Calculated properties

r2SCAN gives an O atom (bonded to 3 In; 3.36 Å from the defect) at interstitial H (charge -1; as H on metal; nearest metals In at 1.9 Å, In at 2.0 Å, In at 2.8 Å, In at 3.3 Å and In at 3.6 Å) in In<sub>2</sub>O<sub>3</sub> in the amorphous phase (remark: such values missed their lab check; a learned potential made the glass; usually not the lowest form at this charge) an electric quadrupole coupling constant C_Q of the O-17 nucleus of 5.81 MHz and an asymmetry parameter η of the electric field gradient tensor of 0.43.

r2SCAN predicts that an O atom (bonded to 1 In and 2 Zn; 3.14 Å from the defect) at interstitial H (charge +1; as a hydroxyl; nearest metals Ga at 2.5 Å, In at 2.7 Å, Zn at 2.7 Å, Zn at 2.7 Å and Zn at 2.9 Å) in amorphous In-Ga-Zn-O (In:Ga:Zn = 1:1:2) (remark: such values missed their lab check; a learned potential made the glass; the sign means little, as η is near 1) has an electric quadrupole coupling constant C_Q of the O-17 nucleus of -4.00 MHz and an asymmetry parameter η of the electric field gradient tensor of 0.92.

r2SCAN gives an O atom (bonded to 1 In and 3 Zn; 3.46 Å from the defect) at an O vacancy (charge 0; the missing O was bonded to 2 In and 2 Zn; nearest metals Zn at 1.5 Å, Zn at 1.6 Å, In at 2.3 Å, In at 2.6 Å and Zn at 2.9 Å) in amorphous In-Zn oxide (In:Zn = 1:2) (remark: such values missed their lab check; a learned potential made the glass) an electric quadrupole coupling constant C_Q of the O-17 nucleus of 2.08 MHz and an asymmetry parameter η of the electric field gradient tensor of 0.25.

HSE06 on r2SCAN geometries gives an O atom (bonded to 2 In and 1 Zn at 1.94 to 2.13 Å) in amorphous In-Ga-Zn-O (In:Ga:Zn = 4:1:1) (quenched, defect-free, sample ID 5) (remark: such values missed their lab check; a learned potential made the glass; the sign means little, as η is near 1) an electric quadrupole coupling constant C_Q of the O-17 nucleus of 5.08 MHz.

r2SCAN predicts that an O atom (bonded to 1 In, 1 Ga and 1 Zn; 2.87 Å from the defect) at interstitial H (charge -1; as H on metal; nearest metals Zn at 1.7 Å, In at 1.8 Å, In at 2.6 Å, In at 3.3 Å and Ga at 3.7 Å) in amorphous In-Ga-Zn-O (In:Ga:Zn = 3:2:1) (remark: such values missed their lab check; a learned potential made the glass; usually not the lowest form at this charge) has an electric quadrupole coupling constant C_Q of the O-17 nucleus of 4.99 MHz and an asymmetry parameter η of the electric field gradient tensor of 0.03.

LAK on r2SCAN geometries gives an O atom (bonded to 2 In and 2 Ga; 2.91 Å from the defect) at an O vacancy holding one H (charge -1; as H on metal; the missing O was bonded to 1 In and 2 Ga; nearest metals Ga at 1.7 Å, Ga at 1.9 Å, In at 1.9 Å, In at 3.2 Å and In at 3.3 Å) in In-Ga-O in the amorphous phase (In:Ga at. ratio 2:1) (remark: such values missed their lab check; a learned potential made the glass; it may ionize in a larger cell; metals trap two of the electrons, and in HSE06 such forms are almost never as stable as charge +1) an electric quadrupole coupling constant C_Q of the O-17 nucleus of 1.78 MHz.

r2SCAN gives an O atom (bonded to 1 In and 2 Ga; to 3 Ga without the defect; 3.59 Å from the defect) at interstitial H (charge -1; as H on metal; nearest metals Ga at 1.5 Å, Ga at 2.4 Å, Ga at 2.8 Å, Ga at 3.1 Å and Ga at 3.3 Å) in amorphous In-Ga-Zn-O (In:Ga:Zn = 2:3:1) (remark: such values missed their lab check; a learned potential made the glass; usually not the lowest form at this charge; includes a lasting rearrangement of the glass) an electric quadrupole coupling constant C_Q of the O-17 nucleus of 6.05 MHz and an asymmetry parameter η of the electric field gradient tensor of 0.30.

r2SCAN gives an O atom (bonded to 2 Ga and 1 Zn; 3.41 Å from the defect) at an O vacancy holding two H (charge 0; as two H on metals; the missing O was bonded to 2 Ga and 1 Zn; nearest metals Ga at 1.8 Å, Zn at 2.0 Å, Zn at 3.0 Å, Zn at 3.1 Å and Ga at 3.2 Å) in Ga-Zn-O in the amorphous phase (Ga:Zn at. ratio 1:1) (remark: such values missed their lab check; a learned potential made the glass; includes a lasting rearrangement of the glass) an electric quadrupole coupling constant C_Q of the O-17 nucleus of 3.99 MHz and an asymmetry parameter η of the electric field gradient tensor of 0.79.

LAK on r2SCAN geometries predicts that an O atom (neighbours Zn at 1.90 Å (which has 5 O), Zn at 2.00 Å (4 O), In at 2.13 Å (5 O); 2.42 Å from the defect) at an O vacancy with one H 2.4 Å away (charge -1; as H on metal; the missing O was bonded to 2 Ga and 1 Zn; the metals nearest to the vacant site are Zn at 1.4 Å, Ga at 1.4 Å, Ga at 2.0 Å, Zn at 3.4 Å and Zn at 3.7 Å) in InGaZnO<sub>4</sub> quenched into the amorphous state at 3 K ps⁻¹ (remark: such values missed their lab check; a learned potential made the glass; it may ionize in a larger cell; metals trap two of the electrons, and in HSE06 such forms are almost never as stable as charge +1) has an electric quadrupole coupling constant C_Q of the O-17 nucleus of -2.40 MHz and an asymmetry parameter η of the electric field gradient tensor of 0.07.

LAK on r2SCAN geometries gives an O atom (bonded to 3 Ga and 1 Zn; 3.09 Å from the defect) at interstitial H (charge -1; as a hydroxyl; nearest metals Ga at 2.4 Å, Ga at 2.6 Å, Ga at 2.8 Å, Ga at 2.9 Å and Ga at 3.1 Å) in Ga-Zn-O in the amorphous phase (Ga:Zn at. ratio 2:1) (remark: such values missed their lab check; a learned potential made the glass; metals trap two of the electrons) an electric quadrupole coupling constant C_Q of the O-17 nucleus of 3.60 MHz.

HSE06 on r2SCAN geometries predicts that an O atom (bonded to 3 In; 3.37 Å from the defect) at interstitial H (charge -1; as a hydroxyl; nearest metals Zn at 2.4 Å, In at 2.6 Å, In at 2.6 Å, In at 2.7 Å and In at 2.9 Å) in In-Zn-O in the amorphous phase (In:Zn at. ratio 5:1) (remark: such values missed their lab check; a learned potential made the glass; metals trap two of the electrons, and in HSE06 such forms are almost never as stable as charge +1; includes a lasting rearrangement of the glass) has an electric quadrupole coupling constant C_Q of the O-17 nucleus of 3.78 MHz.

LAK on r2SCAN geometries gives an O atom (bonded to 2 Ga and 2 Zn; 3.10 Å from the defect) at interstitial H (charge -1; as a hydroxyl; nearest metals Zn at 2.5 Å, Zn at 2.6 Å, Ga at 2.7 Å, Zn at 2.7 Å and Ga at 2.7 Å) in Ga-Zn-O in the amorphous phase (Ga:Zn at. ratio 1:2) (remark: such values missed their lab check; a learned potential made the glass; metals trap two of the electrons, and in HSE06 such forms are almost never as stable as charge +1; includes a lasting rearrangement of the glass) an electric quadrupole coupling constant C_Q of the O-17 nucleus of 3.93 MHz.

LAK on r2SCAN geometries predicts that an O atom (bonded to 3 In and 1 Ga; 3.77 Å from the defect) at interstitial H (charge +1; as a hydroxyl; nearest metals Zn at 2.5 Å, In at 2.7 Å, In at 2.8 Å, In at 2.8 Å and In at 3.4 Å) in amorphous In-Ga-Zn-O (In:Ga:Zn = 10:1:1) (remark: such values missed their lab check; a learned potential made the glass) has an electric quadrupole coupling constant C_Q of the O-17 nucleus of 3.12 MHz.

r2SCAN gives an O atom (bonded to 3 Ga; 3.19 Å from the defect) at interstitial H (charge +1; as a hydroxyl; nearest metals Ga at 2.4 Å, Ga at 2.4 Å, Ga at 2.5 Å, Ga at 2.5 Å and Ga at 2.6 Å) in Ga<sub>2</sub>O<sub>3</sub> in the amorphous phase (remark: such values missed their lab check; a learned potential made the glass) an electric quadrupole coupling constant C_Q of the O-17 nucleus of 5.02 MHz and an asymmetry parameter η of the electric field gradient tensor of 0.79.

HSE06 on r2SCAN geometries predicts that an O atom (bonded to 1 In, 1 Ga and 2 Zn at 1.82 to 2.29 Å) in amorphous In-Ga-Zn-O (In:Ga:Zn = 5:1:6) (quenched, defect-free, sample ID 5) (remark: such values missed their lab check; a learned potential made the glass) has an electric quadrupole coupling constant C_Q of the O-17 nucleus of -3.02 MHz.

HSE06 on r2SCAN geometries gives an O atom (bonded to 2 In and 1 Ga; 2.97 Å from the defect) (the higher in coupling of 2 such) at an O vacancy (charge +2; the missing O was bonded to 1 In and 2 Ga; nearest metals Ga at 1.7 Å, Ga at 1.8 Å, In at 2.1 Å, Ga at 2.9 Å and Ga at 3.2 Å) in In-Ga-O in the amorphous phase (In:Ga at. ratio 1:1) (remark: such values missed their lab check; a learned potential made the glass; includes a lasting rearrangement of the glass) an electric quadrupole coupling constant C_Q of the O-17 nucleus of 6.13 MHz.